{"compound": "In3AlPAs3", "space_group": "R3m", "system": "-1.5% uniaxial strain along [1-100]", "method": "HSE06", "a-axis lattice constant [Å]": 4.164, "cell parameter along the c axis [Å]": 41.37, "density [g/cm^3]": 4.980, "mean NN distance [Å]": 2.533, "minimum first-shell coordination distance d_min of In [Å]": 2.550, "maximum first-shell bond length around indium [Å]": 2.649}
{"compound": "CsLiMnTe₂", "space_group": "I4̄m2", "system": "+1.6% (001) biaxial strain", "method": "HSE06", "remark": "not the ground state", "a-axis lattice constant [Å]": 4.689, "cell parameter along the c axis [Å]": 15.53, "density [g/cm^3]": 4.377, "mean NN distance [Å]": 3.057, "minimum first-shell coordination distance d_min of Cs [Å]": 4.058, "maximum first-shell bond length around cesium [Å]": 4.058}